Within PBEsol on HSE06 geometries, the aluminum-vacancy pair (AlGa–VGa) in wurtzite gallium nitride (charge -2, spin 1/2, about C1 symmetry, nucleus: Ga with 4 N at 1.92 to 1.97 Å, 1.92 Å from the atom with the most spin) (remark: the isotropic part lacks core polarization) is found to have an isotropic hf interaction constant a of ⁶⁹Ga of -76.2 MHz and an axial hyperfine coupling constant b of ⁶⁹Ga (with A∥ = a + 2b) of 1.11 MHz.

The fluorine-vacancy pair (FO–VGa) in β-gallium oxide (space group C2/m) (charge +1, spin 3/2, on the Ga site with 4 O at a mean 1.84 Å and the O site with 3 Ga at a mean 1.91 Å, about Cs symmetry, nucleus: Ga with 6 O at 1.91 to 2.06 Å, 3.42 Å from the atom with the most spin, mean of 2 alike) was studied in PBEsol on HSE06 geometries (remark: the ground state is unsure; the isotropic part lacks core polarization), where its isotropic hf interaction constant a of ⁶⁹Ga equals -30.0 MHz and its axial hyperfine coupling constant b of ⁶⁹Ga (with A∥ = a + 2b) equals 0.35 MHz.